{"formula": "(1 0 0)-oriented NbPt4Pd2 surface", "sg": "C2/m", "case": "8.7 Å film", "xc": "HSE12", "work function Φ [eV]": 4.91}
{"formula": "NaLiZnO2", "sg": "P3m1", "xc": "HSE06", "computed maximum gap around the Fermi energy [eV]": 3.442, "computed highest occupied to lowest unoccupied eigenvalue gap [eV]": 3.442}